Calculated properties

Formula & Case & Method & Remark & Thermochemical threshold at 0 K [eV] \\
\hline
gas-phase dissociative electron attachment e⁻ + HfCp2F2 → HfCpF2 + Cp⁻ & - & r2SCAN-D4//ωB97X-D3(BJ) & not checked against measurements & 2.12 \\
gas-phase dissociative ionization e⁻ + ZnEt(OiPr) → Zn(OiPr) + C2H5⁺ + 2 e⁻ & - & r2SCAN-D4//ωB97X-D3(BJ) & not checked against measurements & 10.99 \\
electron-induced loss of a singly charged fluorine cation from gas-phase RhF$_2$(NH$_2$) leaving neutral RhF(NH$_2$) and 2 free electrons & - & ωB97M-V//ωB97X-D3(BJ) & not checked against measurements; a ground state's spin is unsure & 20.85 \\
dissociative electron attachment to gas-phase TaFCl$_2$ yielding TaFCl⁻ + Cl & - & CCSD(T)//ωB97X-D3(BJ) & not checked against measurements; a ground state's spin is unsure & 3.31 \\
gas-phase ion-pair formation e⁻ + TaF5(NMe3) → TaF5⁻ + NMe3⁺ + e⁻ & - & r2SCAN-D4//ωB97X-D3(BJ) & not checked against measurements & 7.81 \\
dissociative electron ionisation of an isolated HfFCl molecule into HfCl⁺, atomic fluorine and 2 outgoing electrons & - & ωB97M-V//ωB97X-D3(BJ) & not checked against measurements; spin-contaminated & 13.80 \\
gas-phase dissociative ionization e⁻ + EtSH → CH2CH2SH⁺ (rearranged) + H + 2 e⁻ & parent molecule: ethanethiol & PBE0-D3(BJ)//ωB97X-D3(BJ) & not checked against measurements & 10.80 \\
electron-induced loss of a singly charged hydrogen cation from gas-phase CH$_2$FI leaving neutral CHFI and 2 free electrons & - & r2SCAN-D4//ωB97X-D3(BJ) & - & 17.58 \\